According to r2SCAN+rVV10, Nd4S3Br6 in C2/c (at 300 K) has a third-order anharmonic force in classically sampled thermal configurations as a percent of the harmonic force of 18, a four-phonon scattering as a percentage of all scattering of heat-carrying phonons of 21 and a 100 × κC/(κP + κC) of 43.
According to r2SCAN+rVV10, Ca2BrClF2 in P4mm (at 300 K) has a third-order anharmonic force in classically sampled thermal configurations as a percent of the harmonic force of 17, a four-phonon scattering as a percentage of all scattering of heat-carrying phonons of 9 and a 100 × κC/(κP + κC) of 6.
According to r²SCAN, tetragonal samarium arsenate (SmAsO4) in No. 88 (at 300 K) has a third-order anharmonic force in classically sampled thermal configurations as a percent of the harmonic force of 14, a four-phonon scattering as a percentage of all scattering of heat-carrying phonons of 3 and a 100 × κC/(κP + κC) of 2.
At the r²SCAN level, 6H-zinc sulfide (at 600 K) shows a third-order anharmonic force in classically sampled thermal configurations as a percent of the harmonic force of 30, a four-phonon scattering as a percentage of all scattering of heat-carrying phonons of 32 and a 100 × κC/(κP + κC) of 3.